Calculated properties

LAK on r2SCAN geometries predicts that an O atom (neighbours Zn at 1.87 Å (which has 4 O), In at 2.08 Å (5 O), In at 2.16 Å (6 O), Zn at 2.32 Å (4 O); 2.36 Å from the defect) at an O vacancy holding two H (charge +1; as two H on metals; the missing O was bonded to 2 In, 1 Ga and 1 Zn; nearest metals Ga at 2.1 Å, In at 2.2 Å, Zn at 2.3 Å, In at 2.5 Å and Zn at 3.2 Å) in InGaZnO4 with an amorphous structure (remark: a learned potential made the glass; the structure isn't a minimum in HSE06; this form is never the stable one in HSE06) has a s-orbital spin population in the atom's PAW sphere of 0.007 electrons and a p contribution to the atom's net spin in its projector augmented-wave (PAW) sphere of 0.166 electrons.